Calculated properties

monoclinic Sc₆O₅N (C2/m)
functional: r2SCAN with the coupling to phonons
electronic specific heat coefficient γ calculated with r2SCAN: 14.05 mJ/(mol K²)

monoclinic Sb₄O₅Cl₂ (P2₁/c)
functional: DFT-HSE06
calculated minimum direct band gap: 3.94 eV

bismite (bismuth oxide), (21-3) slab
functional: r2SCAN+rVV10
surface energy: 0.6 J/m2

orthorhombic Pt₂HfO₆ (Pnnm)
functional: r2SCAN, Reuss's bound at 300 K
Reuss bulk modulus KR at 300 K (r2SCAN): 218.0 GPa

orthorhombic TlNbSe₃ (Cmc2₁)
functional: r2SCAN+rVV10
lattice thermal conductivity along the a axis at 300 K from the Boltzmann transport equation with r2SCAN: 2.43 W/mK
component of the lattice thermal conductivity tensor along b at 300 K (DFT-r2SCAN, BTE): 0.39 W/mK
phonon thermal conductivity along the c axis at 300 K from r2SCAN Boltzmann transport calculations: 0.66 W/mK
phonon mean free path at 50% cumulative lattice thermal conductivity at 300 K (BTE, r2SCAN): 3.8 nm
direction-averaged phonon thermal conductivity of the isotopically pure crystal at 300 K from the Boltzmann transport equation with r2SCAN: 1.18 W/mK
relative weight of four-phonon processes in the scattering of heat-conducting phonons at 300 K (r2SCAN Boltzmann transport): 16.0 %

monoclinic Ni₅O₆ (C2/m)
functional: r2SCAN+U
G-modulus: 86 GPa
E-modulus: 220 GPa

monoclinic La₃CdRh₄O₁₄ (C2)
functional: DFT-r2SCAN
remark: the magnetic order is undecided
net magnetic moment μ: 0.0 μB/atom

cubic BaTcO₃ (Pm-3m)
functional: DFT-r2SCAN
G-modulus: 104 GPa
E-modulus: 263 GPa

tetragonal Ag₂Au₃ (P4/m)
functional: DFT-r2SCAN
ρ_calc: 15.39 g/cm3
energy above the lowest-energy combination of other phases: -1 meV/atom
E_coh: 3.25 eV/atom
electronic DOS g(EF): 0.25 per eV per atom

hexagonal K₃PtIn (P-6m2)
functional: a learned potential, on a structure that the potential relaxed and DFT didn't
equilibrium volume V0 from ML force field relaxation only (no DFT relaxation): 44.95 A^3/atom
E_f (MLIP energy and geometry, not DFT-relaxed): -0.109 eV/atom
energy relative to competing phases from a machine-learning potential, on a geometry optimized with the potential but not with DFT: 103 meV/atom

tetragonal Cu₂ZnTiTe₄ (I-4)
functional: DFT-r2SCAN
cell volume per atom: 28 A^3/atom

(13-41)-oriented rhombohedral Cs₆CdTl₆Pb₆ surface (R-3)
functional: DFT-r2SCAN
remark: perhaps lowered by a distortion
surface energy: 0.2 J/m2

(100)-oriented orthorhombic RuBe₃ surface (Pmma)
functional: DFT-r2SCAN
surface energy: 2.8 J/m2

rhombohedral Sn₂AsSe (R-3m)
functional: DFT-PBEsol
net magnetic moment μ: 0.0 μB/atom

orthorhombic Mg₂GeS₄ (Pnma)
functional: DFT-r2SCAN
formation energy from the elements: -1.2 eV/atom

orthorhombic Hf₂TiO₆ (Pbcn)
functional: DFT-HSE06
calculated minimum direct band gap: 5.15 eV

GaSbSe (Pnma), wavelength: 850
functional: HSE06 with independent particles
HSE06 high-frequency dielectric constant in the independent-particle approximation: 10.44

6H-silicon carbide
functional: DFT-r2SCAN
ρ_calc: 3.22 g/cm3
energy above the lowest-energy combination of other phases: -300 meV/atom
E_coh: 6.44 eV/atom
experiment: density 3.22 g/cm³ (6H, ceramic, hot pressed, 92% 6H with minor other polytypes, minimal porosity), cohesive energy 6.34 eV per atom (6H)

trigonal Al₂RhTa₃O₆F₁₂ (P-3)
functional: an optimally tuned hybrid (PBE-based)
optimally tuned short-range exact-exchange fraction: 25.3 %
quadratic spread of the Wannier function used to tune the functional: 1.10 Å²

pyrite-type GeN₂ (Pa-3)
functional: DFT-r2SCAN
lattice thermal conductivity along the most conductive direction at 300 K (BTE, r2SCAN): 77.24 W/mK
r2SCAN gain in phonon thermal conductivity at 300 K with all elements monoisotopic: 10.8 %

triclinic Sc₂GeS₅ (P-1)
functional: DFT-r2SCAN
cell volume per atom: 22 A^3/atom

Mn3SbN (P-4m2)
functional: DFT-r2SCAN
formation energy from the elements: -0.4 eV/atom

rhombohedral Pt₅Al₂O₄ (R3m)
functional: DFT-r2SCAN
cell volume per atom: 12 A^3/atom

TiTa4Al3 (I4/mcm)
functional: a learned potential, Reuss's bound at 300 K, on a structure that the potential relaxed and DFT didn't
bulk modulus in the Reuss approximation at 300 K computed with a machine-learned force field: 164.6 GPa

tetragonal Zn₂GaAl₂ (I4/mmm)
functional: vdW-DF-cx
cell volume per atom: 16 A^3/atom

trigonal ordered In₀.₇₅Ga₀.₂₅Se (P3m1)
functional: DFT-r2SCAN
bulk modulus: 19 GPa

Ta3WOsB2 (Amm2)
functional: a learned potential, harmonic, on a structure that the potential relaxed and DFT didn't
wavenumber of the lowest-lying q = 0 optical phonon computed with an ML potential (negative for an unstable mode): 105 cm⁻¹
highest Γ-point phonon frequency without LO-TO splitting (machine-learning potential): 642 cm⁻¹
lowest vibrational wavenumber among modes that double the unit cell (machine-learned force field, negative when imaginary): 56 cm⁻¹
imaginary soft-mode frequency from an ML potential (most negative value, 0 if none): 0 cm⁻¹
upper limit of the phonon spectrum predicted by an ML potential: 682 cm⁻¹
MLIP-predicted mean phonon wavenumber: 279 cm⁻¹

orthorhombic K₂MgTe₂ (Ibam)
functional: r2SCAN+rVV10
ρ_calc: 3.22 g/cm3
energy above the lowest-energy combination of other phases: -24 meV/atom
E_coh: 2.97 eV/atom

monoclinic CsScHf₃O₈ (Cm)
functional: r2SCAN0
net magnetic moment μ: 0.0 μB/atom

(123)-oriented tetragonal Co₂OsSi₄ surface (I4₁/a), non-spin-polarized
functional: DFT-r2SCAN
work function: 4.8 eV

(110)-oriented orthorhombic MgAgAl surface (Cmcm)
functional: DFT-r2SCAN
work function: 4.0 eV

orthorhombic RuSi₂ (Cmce)
functional: DFT-r2SCAN
bulk modulus: 201 GPa